InAl2Sb3 [Cc, monoclinic], lead atom occupying an indium lattice site (Pb_In), 1 in every 6 substituted / HSE06 / calculated maximum bandgap in the neighbourhood of the Fermi energy: 0.613 eV / calculated occupied-unoccupied gap: 0.000 eV
MgVI4 [P2/m, monoclinic], 2D form, 1 layer thick / HSE06+D3 / conduction-band effective mass: 0.34 m₀
Ca4Cd3AuZn8 [Cm, monoclinic] / MACE-MPA-0 (machine-learned potential) / G_VRH: 20.90 GPa / VRH Young's modulus: 54.26 GPa / maximum zone-centre phonon frequency ω_max of the modelled cell: 167.3 1/cm / ΔE_mix vs. Cmcm CaAuZn2 and Cmcm CaCdZn2: 4.971 meV atom⁻¹ / polycrystalline Poisson's ratio ν (Hill average): 0.298 / longitudinal sound velocity v_l (polycrystalline): 3.481 km/s
IrNiSi [F-43m] / PET-OMat-S (machine-learned potential) / G_VRH: 75.12 GPa / VRH Young's modulus: 201.5 GPa / C11: 351.4 GPa / C12: 141.6 GPa / C44: 59.91 GPa / polycrystalline Poisson's ratio ν (Hill average): 0.341
Y8Sn5Bi [I-4, tetragonal], neutral yttrium vacancy (V_Y) (site 1 of 2), supercell size: 28 atoms / r2SCAN / average DOS within approximately ±0.4 eV of the Fermi level: 0.344 states/eV per atom
PtAuSn4 [P4/mmm] / r2SCAN / calculated bandgap: 0.00 eV
Y8GeP3Se4 [R-3m, rhombohedral], sulfur atom occupying a phosphorus lattice site (S_P), 1 in every 6 substituted / HISS / average DOS within approximately ±0.4 eV of the Fermi level: 0.271 states/eV per atom
Zr2CuAs4 [P-4m2, tetragonal], neutral arsenic on the zirconium site (As_Zr), supercell size: 28 atoms / HSE06 / average DOS within approximately ±0.4 eV of the Fermi level: 0.200 states/eV per atom
KRb3Al4As4O2 [P1] / r2SCAN / V/N: 23.8 Å^3/atom
Zr3Fe2Cu [P4/mmm, tetragonal] / r2SCAN / V/N: 16.2 Å^3/atom
HfZrCGe [P-6m2, hexagonal], neutral zirconium vacancy (V_Zr), supercell size: 32 atoms, reference: pure elements / optB88-vdW (remark: doubtful: it includes the strain energy of another functional's geometry) / defect formation energy: 4.26 eV
Ga5AlAs4Sb2 [Pmm2] / MACE-MPA-0 (machine-learned potential) / G_VRH: 27.63 GPa / VRH Young's modulus: 70.98 GPa / polycrystalline Poisson's ratio ν (Hill average): 0.284 / H_V (empirical estimate): 4.172 GPa
ScPtAg [P4/nmm], neutral Sc-on-Ag antisite, 24-atom cell, from the pure elements / PBEsol / defect formation energy: 0.41 eV
ZnBr2 [I-42d], (110) surface, 8.2 Å film / PET-OMAD-S (machine-learned potential) / surface energy σ: 0.22 J/m2
Pt7Cu [Fm-3m], Pd substituting for Pt (next to 12 Pt), 1 in 28 / r2SCAN / substitution energy: 0.01 eV
magnesium orthosilicate [P-3m1, trigonal], gallium atom occupying a magnesium lattice site (Ga_Mg) (site 1 of 2), 1 in every 12 substituted / vdW-DF-cx (remark: doubtful: it includes the strain energy of another functional's geometry) / substitution energy: 4.44 eV